Formula  Symmetry  System  Theory  Remark  Result
molybdenite (molybdenum(IV) sulfide)  P63/mmc, no. 194  Bi_S  DFT-HSE06  -  zero-phonon line (ZPL) for electron capture at q = 0 1.21 eV; reorganization energy for electron capture by the q = 0 defect 0.09 eV; ⟨ħω⟩ (e⁻ capture, initial q = 0) 25 meV; lower bound on the electron–phonon coupling strength (Huang–Rhys S) for electron capture at defect charge 0 3.5; classical nonradiative multiphonon (NMP) barrier for electron capture in charge state 0 3.52 eV; PL peak position for radiative electron capture by the 0 charge state 1.12 eV
zinc-blende GaAs  F-43m  Be on Ga's site next to C on As's site  DFT-HSE06  -  pairing energy (E_F at the VBM, energy released on pairing) -0.56 eV; pairing energy (E_F at midgap, energy released on pairing) -0.56 eV; pairing energy (E_F at the CBM, energy released on pairing) -0.56 eV; pairing energy (neutral defects, energy released on pairing) -0.56 eV
Ca2PtO4  Pbam, no. 55  (010) facet, outermost layer O, subsurface Pt, from the bulk band edges  DFT-r2SCAN  -  conduction band minimum below the vacuum level 4.51 eV
SbSe2  P-3m1, no. 164  -  r²SCAN+rVV10  -  calculated single-layer band gap 0.00 eV
CaCu3Ir4O12  Im-3, no. 204  -  DFT-r2SCAN  -  cell volume per atom 10.4 Å^3/atom
Fe5Ge  P-3m1  (0001) surface, ending in half a plane of Ge over Fe  DFT-r2SCAN  -  perpendicular relaxation of the outermost germanium atoms away from the slab's central plane -0.16 Å
A-type lanthanum(III) oxide  -  Hf_La–Ge_La  DFT-r2SCAN  the host may rearrange around Ge_La–Hf_La(0); the host may rearrange around Ge_La–Hf_La(-2)  ε(0/2-) − E_v 3.66 eV
magnesium orthovanadate (Mg3V2O8)  R-3m, no. 166  Li_Mg  DFT-HSE06  further charges may be stable  ε(0/1-) − E_v 0.74 eV; E_c − ε(0/1-) 4.24 eV